crystal	symmetry	case	experiment	theory	result
(001) RuLiO₃ surface	P2₁/m	7.1-Å-thick slab	-	HSE	theoretical electronic band gap 0.00 eV
Sn₅AlMn₆Zr	P6̄m2	-	-	r²SCAN	electronic density of states near the Fermi level (within about 0.4 eV) 0.643 states/eV per atom; spin polarisation of the electronic states near the Fermi level -41.06 %; maximum local spin moment 3.623 Bohr magnetons
Ni₄Pd₃Co	I4/mmm	-	-	HISS	theoretical electronic band gap 0.00 eV
SnPd	P6₃/mmc	-	SnPd (B31, Pnma): band gap 0 eV (a metal, no gap)	r2SCAN+rVV10	theoretical electronic band gap 0.00 eV